First-principles data

At the DFT-r2SCAN level, TiNb2Co6Ga3 (Immm) shows a mean bond length at the Nb site for 8-fold coordination of 2.552 Å.
At the DFT-r2SCAN level, ordered Ta1.5Nb0.5Ru3 (Amm2, no. 38) shows a mean bond length at the Nb site for 8-fold coordination of 2.684 Å.